DFT results

Q: What does phonons alone in r2SCAN, at 300 K give for Zr8O2N3 (space group C2/m)?
A: The mean free path of electrons at 300 K in r2SCAN is 2.8 nm.

Task: estimate the phonons alone in r2SCAN, at 300 K result for Na3Hg4Tl2 (space group Cccm).
Answer: mean free path of electrons at 300 K in r2SCAN 8.0 nm

Task: estimate the phonons alone in r2SCAN, at 300 K result for Zr5Pb3Te (space group P6_3/mcm).
Answer: mean free path of electrons at 300 K in r2SCAN 7.8 nm

Q: What does phonons alone in r2SCAN, at 300 K give for Ti6C5 (space group C2/m)?
A: The mean free path of electrons at 300 K in r2SCAN is 12.2 nm.

Task: estimate the phonons alone in r2SCAN, at 300 K result for TaGeSi (space group P3_212).
Answer: mean free path of electrons at 300 K in r2SCAN 5.3 nm

Q: What does phonons alone in r2SCAN, at 300 K give for CaErTe2 (space group R-3m)?
A: The mean free path of electrons at 300 K in r2SCAN is 6.7 nm.

Q: What does phonons alone in r2SCAN, at 300 K give for ZrTaSi (space group I4/mmm)?
A: The mean free path of electrons at 300 K in r2SCAN is 9.9 nm.

Q: What does phonons alone in r2SCAN, at 300 K give for Ta6Si5 (space group Ibam)?
A: The mean free path of electrons at 300 K in r2SCAN is 2.6 nm.

Q: What does phonons alone in r2SCAN, at 300 K give for Y5CdTe4 (space group I4/m)?
A: The mean free path of electrons at 300 K in r2SCAN is 7.4 nm.

Q: What does phonons alone in r2SCAN, at 300 K give for Zr4InC2 (space group Cmcm)?
A: The mean free path of electrons at 300 K in r2SCAN is 4.9 nm.

Q: What does phonons alone in r2SCAN, at 300 K give for Sm2Pd3Si5 (space group Ibam)?
A: The mean free path of electrons at 300 K in r2SCAN is 9.4 nm.

Task: estimate the phonons alone in r2SCAN, at 300 K result for CaIr4Si3 (space group P4/mmm).
Answer: mean free path of electrons at 300 K in r2SCAN 12.4 nm

Q: What does phonons alone in r2SCAN, at 300 K give for ScZr5N6 (space group C2/m)?
A: The mean free path of electrons at 300 K in r2SCAN is 5.7 nm.

Q: What does phonons alone in r2SCAN, at 300 K give for TmCu2Ge2 (space group I4/mmm)?
A: The mean free path of electrons at 300 K in r2SCAN is 15.5 nm.

Task: estimate the phonons alone in r2SCAN, at 300 K result for SrCu3As2 (space group C2/m).
Answer: mean free path of electrons at 300 K in r2SCAN 6.0 nm

Q: What does phonons alone in r2SCAN, at 300 K give for CaZrSb (space group P4/nmm)?
A: The mean free path of electrons at 300 K in r2SCAN is 18.4 nm.

Q: What does phonons alone in r2SCAN, at 300 K give for YNiAl4 (space group Cmcm)?
A: The mean free path of electrons at 300 K in r2SCAN is 9.8 nm.

Task: estimate the phonons alone in r2SCAN, at 300 K result for LiPd6Al (space group P4/mmm).
Answer: mean free path of electrons at 300 K in r2SCAN 7.4 nm

Q: What does phonons alone in r2SCAN, at 300 K give for L12 ScAl3?
A: The mean free path of electrons at 300 K in r2SCAN is 22.6 nm.

Task: estimate the phonons alone in r2SCAN, at 300 K result for Sm2PdAs2 (space group P6_3/mmc).
Answer: mean free path of electrons at 300 K in r2SCAN 6.9 nm

Task: estimate the phonons alone in r2SCAN, at 300 K result for LaPtAl4 (space group Cmcm).
Answer: mean free path of electrons at 300 K in r2SCAN 7.9 nm

Q: What does phonons alone in r2SCAN, at 300 K give for Ti4GeSi7 (space group I212121)?
A: The mean free path of electrons at 300 K in r2SCAN is 10.6 nm.

Q: What does phonons alone in r2SCAN, at 300 K give for Mo3Al2Si4 (space group C222)?
A: The mean free path of electrons at 300 K in r2SCAN is 5.2 nm.

Task: estimate the phonons alone in r2SCAN, at 300 K result for ScCuGa5 (space group P4/mmm).
Answer: mean free path of electrons at 300 K in r2SCAN 6.7 nm